## Ir(111), with a quarter layer of O in fcc hollows (2×2), surface Ir atom (bonded to 9 Ir, and to O of the adsorbate; 1.2 Å below the adsorbate-free surface's top heavy atom; one of 2 alike) beside intact adsorbed CF3COOH, coverage 0.98 per nm²
RPBE ΔSCF on r2SCAN+rVV10 geometries results
remark: its lab check passed, but had no case like this; at best metastable, as a reacted form is lower; a bond of the surface opens
core-level Ir 4f7/2 binding energy (from the Fermi level, calibrated to one measured line): 60.70 eV
core-level Ir 4f7/2 binding-energy shift (relative to the substrate's own line): -0.11 eV